r2SCAN+rVV10 run on (001)-(2×1) surface of Si, clean away from the reaction site, reaction C2H5* → H* + C2H4(g) (β-hydride elimination; the group's β H atom goes to a surface Si atom that is two bonds from its site) at the two atoms of one dimer (Si-C2H5 and Si-H), 2.36 nm² simulation cell (remark: not checked against measurements; a state with two lone dangling bonds may have a lower, spin-polarized form) finished: E_rxn to fully separated products = 1.88 eV, reaction energy with products still adsorbed = 1.32 eV, desorption energy of the gaseous product = 0.56 eV
harmonic transition-state theory on RPBE//rev-vdW-DF2 run on reaction SiH2Cl2* → SiHCl2* + H* on Si-terminated CoSi2(111) precovered with 5.4 SiCl per nm², periodic surface cell of 1.12 square nanometres (remark: the reactant is unbound in this method, so this means little) finished: log10 of the rate constant of the forward reaction in s⁻¹ at 200 °C = 1.8, log10 of the rate constant of the forward reaction in s⁻¹ at 300 °C = 3.6, log10 of the rate constant of the forward reaction in s⁻¹ at 400 °C = 4.8
r2SCAN+rVV10 run on single Ru atom on Se-deficient freestanding monolayer InSe, one Se atom removed from the top surface, adsorbed from above finished: net Bader charge of Ru = -0.05 e, Hirshfeld spin moment of Ru = 1.91 μB, N↑ − N↓ = 2 μB, nearest-neighbor Ru–In distance = 2.63 Å, nearest-neighbor Ru–Se distance = 2.84 Å
r²SCAN run on Sc_i in amorphous SiO2, charge state +3, ground-state site in each structural model, averaged over models (remark: this method missed its lab check; a learned potential made the glass) finished: nearest-neighbor distance of Sc = 2.00 Å
PBEsol on rescaled r2SCAN geometries run on Rh (Fm-3m), H migration by the interstitial mechanism (remark: the same calculation in r2SCAN missed its lab check on activation energies) finished: migration energy for three-dimensional diffusion excluding zero-point energy = 0.49 eV, ZPE-corrected 3D migration barrier (ZPE from r2SCAN) = 0.56 eV
B3LYP-D4/C-PCM run on intermediate in the aqueous cleavage of the Si-O bond of Si(OH)2-O in the ring Si(OH)2O(SiH2O)2 (a cluster model of strained SiO2) by HF2⁻, 3 further explicit waters, etchant at 1 mol/L, associative path; at this point: adduct finished: silicon–oxygen separation along the bond to the leaving group = 1.787 Å, length of the new Si-F bond = 1.719 Å, ∠(new ligand–central atom–leaving group) = 176 °
PBEsol on HSE06 geometries run on 4H-carborundum, Cr dopant on a Si site, 4H polytype, charge 0, spin 1, on the quasi-cubic site of Si, about C3v symmetry finished: combined contribution of all carbon atoms to the net spin magnetisation = -0.10 electrons, combined contribution of all chromium atoms to the net spin magnetisation = 1.95 electrons, combined contribution of all silicon atoms to the net spin magnetisation = 0.15 electrons
DD-RSH-CAM run on hafnium zirconate (P21), Ti dopant on a Zr site, chemically ordered alloy (remark: this method missed its lab check on levels) finished: zero-phonon transition energy for hole capture by the q = -1 defect = 4.11 eV, relaxation energy E_rel (hole capture, initial charge -1) = 1.23 eV, mean phonon energy ħω for hole capture at q = -1 = 70 meV, lower limit on the Huang–Rhys factor for hole capture by a center of charge -1 = 17.7, classical hole capture barrier (q = -1) = 1.68 eV, emission peak energy for radiative hole capture in charge state -1 = 2.88 eV